{"formula": "Tb₂Ti₂O₅S₂(001)", "sg": "No. 139", "case": "S termination above Tb, from the bulk band edges", "xc": "r²SCAN", "remark": "4f levels left out", "ionization potential [eV]": 6.48}
{"formula": "Y₃GaS₆", "sg": "No. 36", "case": "vacant gallium site (Va_Ga), Δμ at the growth limit of lowest defect ΔHf", "xc": "r²SCAN with HSE06 band edges", "formation energy with Fermi level in mid gap [eV]": 1.97}
{"formula": "Ge₄SeS₃", "sg": "No. 2", "case": "selenium-on-germanium antisite defect (Se_Ge), Wyckoff 2i, x = 0.24, y = 0.86, z = 0.37, growth conditions giving the defect its lowest formation energy", "xc": "r²SCAN+rVV10 with HSE06 band edges", "remark": "further charges may be stable", "formation energy with Fermi level at valence band top (charge +2) [eV]": 2.08, "formation energy with Fermi level at valence band top (charge +1) [eV]": 2.17, "formation energy with Fermi level at valence band top (charge 0) [eV]": 2.05, "formation energy with Fermi level at valence band top (charge -2) [eV]": 3.61}
{"formula": "AgVO₃·H₂O", "sg": "No. 62", "xc": "r²SCAN+rVV10", "formation energy [eV/atom]": -1.52}
{"formula": "C₆H₈MnO₄(010)", "sg": "No. 15", "case": "MnH₂O₂ termination above 2 H, from the bulk band edges", "xc": "HSE06", "electron affinity [eV]": 1.21}
{"formula": "ZrSnS₃", "sg": "No. 62", "case": "zirconium-site niobium (Nb_Zr)", "xc": "HSE06", "transition level above valence band (+1/0) [eV]": 0.78, "transition level below conduction band (+1/0) [eV]": 0.75, "transition level above valence band (0/-1) [eV]": 1.25, "transition level below conduction band (0/-1) [eV]": 0.27, "transition level above valence band (-1/-2) [eV]": 1.51, "transition level below conduction band (-1/-2) [eV]": 0.02}
{"formula": "Ba₂MnSbO₆", "sg": "No. 139", "xc": "r²SCAN+U", "nearest neighbours (Mn–O) [Å]": 1.95, "nearest neighbours (Sb–O) [Å]": 1.95, "nearest neighbours (Ba–O) [Å]": 2.82}
{"formula": "tetragonal Heusler Rh₂FeSn(001)", "case": "a half layer of FeSn termination above 2 Rh", "xc": "r²SCAN", "outer atoms move out from slab middle (Fe) [Å]": -0.41, "outer atoms move out from slab middle (Sn) [Å]": -0.17}